{"compound": "Ga on the Al site at the 180° domain boundary on the (101̄0) plane in wurtzite AlN", "system": "zigzag inversion domain boundary (IDB*), charge state q = 0, one defect per 185 Å² of wall, planar wall motion", "method": "LDA on r²SCAN+rVV10 geometries", "remark": "not checked against measurements", "Ea for the wall step through the defect, easier direction [eV]": 5.827, "harder-direction activation barrier for a domain-wall step across the defect [eV]": 5.844, "overall activation energy for the domain wall to cross the defect, easier direction [eV]": 5.890, "overall migration barrier of the domain wall past the defect in the harder direction [eV]": 5.891, "ΔE‡ for motion of the undefected domain wall, same area of wall [eV]": 5.791}
{"compound": "Sc on the Al site at the 180° domain boundary on the (213̄0) plane in wurtzite AlN", "system": "IDB* kinked at intervals of 2½ cells, wall step carried by those kinks, -2% equibiaxial strain normal to P, charge 0, areal defect density on the wall of 1 per 81 Å²", "method": "HSE06 on r²SCAN+rVV10 geometries", "remark": "not checked against measurements", "Ea for the wall step through the defect, easier direction [eV]": 1.067, "harder-direction activation barrier for a domain-wall step across the defect [eV]": 1.083, "overall activation energy for the domain wall to cross the defect, easier direction [eV]": 1.336, "overall migration barrier of the domain wall past the defect in the harder direction [eV]": 1.353, "ΔE‡ for motion of the undefected domain wall, same area of wall [eV]": 1.235}
{"compound": "N in place of O at the 180° domain wall on (010) in polar orthorhombic (Pca21) Hf0.5Zr0.5O2", "system": "with the tetragonal pattern kept and the polar layers in register, cations ordered in planes that alternate along c, at -2% biaxial strain across the polar axis, charge -1, defect at (0.25, 0.75, 0.25) of the non-polar parent's cell, 3-fold O site, one defect per 53 Å² of wall, wall moving with oxygen staying in its cation tetrahedron", "method": "LDA on r²SCAN+rVV10 geometries", "remark": "not checked against measurements; the periodic cell distorts the wall's potential step; a lower state, in which the wall leaves or distant rows reverse, isn't counted; corrected for a drift in the clean cell's energy; no true barrier, as the top lies below an end in this method; uncorrected for its images' field, which can attract the wall", "Ea for the wall step through the defect, easier direction [eV]": -0.015, "harder-direction activation barrier for a domain-wall step across the defect [eV]": 0.325}
{"compound": "O vacancy at the 180° domain wall on (010) in polar orthorhombic (Pca2₁) Hf₀.₅Zr₀.₅O₂", "system": "Pbca-like DW, reversed tetragonal mode, in-register polar layers, c-layered cations, q = 0, O site (CN = 3) at nonpolar parent position (0.25, 0.75, 0.25), ADW = 53 Å² per defect, DW motion via the through-cation-plane O path", "method": "r²SCAN+rVV10", "remark": "not checked against measurements", "Ea for the wall step through the defect, easier direction [eV]": 0.675, "harder-direction activation barrier for a domain-wall step across the defect [eV]": 0.744, "overall activation energy for the domain wall to cross the defect, easier direction [eV]": 0.795, "overall migration barrier of the domain wall past the defect in the harder direction [eV]": 0.809, "ΔE‡ for motion of the undefected domain wall, same area of wall [eV]": 0.743}